Computed values

[DFT (r2SCAN)] tetragonal Ta2PtCoCu2Al2 (P-4m2, #115): electronic density of states near the Fermi level (within about 0.4 eV) = 0.341 states/eV per atom
[DFT-PBEsol] tetragonal SrTiPt2Al (I-4m2, #119), neutral Sr-site vacancy, supercell size: 25 atoms: electronic density of states near the Fermi level (within about 0.4 eV) = 0.904 states/eV per atom
[SOGGA] Co2HfCSi (Cmcm), neutral O interstitial, 30-atom cell: electronic density of states near the Fermi level (within about 0.4 eV) = 0.686 states/eV per atom
[hybrid DFT (HSE06)] CuAl2-type Ta2Ni, Ru dopant on a Ni site, 1 out of 8: electronic density of states near the Fermi level (within about 0.4 eV) = 0.663 states/eV per atom
[DFT (LDA)] FeIrRhPd (P4mm), neutral Ir-on-Rh antisite, 32-atom cell: electronic density of states near the Fermi level (within about 0.4 eV) = 1.237 states/eV per atom, net spin magnetisation per cell = 0.077 Bohr magnetons, largest on-site spin moment = 2.617 Bohr magnetons
[DFT-PBEsol] Ru5Rh3Co4 (P3m1): electronic density of states near the Fermi level (within about 0.4 eV) = 1.075 states/eV per atom, spin polarisation in the vicinity of the Fermi level = -9.40 %, largest on-site spin moment = 1.700 Bohr magnetons
[WC] hexagonal BaPd3Ga2 (P6/mmm, #191), Au dopant on a Pd site, 1 out of 18: electronic density of states near the Fermi level (within about 0.4 eV) = 0.373 states/eV per atom
[DFT (LDA)] orthorhombic Ba2CuO3 (Immm, #71), Pt dopant on a Cu site, 1 out of 5: electronic density of states near the Fermi level (within about 0.4 eV) = 0.182 states/eV per atom
[hybrid DFT (HSE06)] rhombohedral Y4Cu2ZnGa (R-3m, #166), Pb dopant on a Ga site, 1 out of 4: electronic density of states near the Fermi level (within about 0.4 eV) = 0.535 states/eV per atom
[r2SCAN+rVV10] monoclinic Hf2Pt8AlNi5 (C2/m, #12), closely spaced dopants: electronic density of states near the Fermi level (within about 0.4 eV) = 0.684 states/eV per atom, spin polarisation in the vicinity of the Fermi level = -38.15 %, net spin magnetisation per cell = 7.887 Bohr magnetons, largest on-site spin moment = 0.955 Bohr magnetons
[DFT-PBEsol] monoclinic Li2ScMnSe4 (P2/m, #10): electronic density of states near the Fermi level (within about 0.4 eV) = 0.236 states/eV per atom, spin polarisation in the vicinity of the Fermi level = 75.97 %, largest on-site spin moment = 3.751 Bohr magnetons
[hybrid DFT (HSE06)] WHg2TlF6 (Immm): electronic density of states near the Fermi level (within about 0.4 eV) = 0.299 states/eV per atom
[DFT-PBEsol] tetragonal Hf2TiTaN (P4/mmm, #123): electronic density of states near the Fermi level (within about 0.4 eV) = 0.741 states/eV per atom
[r2SCAN+SOC] tetragonal Sr2IrN2 (I4/mmm, #139), neutral Sr-site vacancy, supercell size: 25 atoms: electronic density of states near the Fermi level (within about 0.4 eV) = 0.512 states/eV per atom
[DFT-PBEsol] cubic Sc26CdN27 (Fm-3m, #225): electronic density of states near the Fermi level (within about 0.4 eV) = 0.133 states/eV per atom
[DFT (r2SCAN)] cubic Li2NiIn (F-43m, #216): electronic density of states near the Fermi level (within about 0.4 eV) = 0.447 states/eV per atom
[DFT (r2SCAN)] cubic Ti3AuC (Pm-3m, #221), O dopant on a C site, 1 out of 8: electronic density of states near the Fermi level (within about 0.4 eV) = 0.643 states/eV per atom
[DFT-PBEsol] trigonal Ba3SrRu2O9 (P-3m1, #164): electronic density of states near the Fermi level (within about 0.4 eV) = 0.598 states/eV per atom, largest on-site spin moment = 0.000 Bohr magnetons
[HSEsol] Nb6Mo5Rh (C2/m), neutral Nb vacancy (next to 6 Mo and 2 Rh), 24-atom cell: electronic density of states near the Fermi level (within about 0.4 eV) = 0.629 states/eV per atom
[hybrid DFT (HSE06)] IrRh2Pt (P4/mmm): electronic density of states near the Fermi level (within about 0.4 eV) = 0.845 states/eV per atom
[DFT-PBEsol] Co2Al5 (P63/mmc), W substituting for Co (12-fold site), 1 in 8: electronic density of states near the Fermi level (within about 0.4 eV) = 0.390 states/eV per atom
[hybrid DFT (HSE06)] monoclinic Mo5Al3 (C2/c, #15), Mn dopant on a Mo site (14-fold site), 1 out of 20: electronic density of states near the Fermi level (within about 0.4 eV) = 0.417 states/eV per atom, spin polarisation in the vicinity of the Fermi level = 10.31 %, net spin magnetisation per cell = 3.338 Bohr magnetons, largest on-site spin moment = 3.535 Bohr magnetons
[LDA (VWN)] tetragonal PtNi2Al3 (P4/mmm, #123), Pb dopant on an Al site (14-fold site), 1 out of 12: electronic density of states near the Fermi level (within about 0.4 eV) = 0.393 states/eV per atom
[DFT (r2SCAN)] Co4AsSb3 (Pmm2), P substituting for As, 1 in 4: electronic density of states near the Fermi level (within about 0.4 eV) = 0.643 states/eV per atom